{"compound": "Rh3MgB", "space_group": "#221", "method": "PBEsol+DMFT", "highest long-lived on-site d-electron moment in the paramagnetic (PM) phase [μB]": 0.106, "max. instantaneous d moment [μB]": 1.194}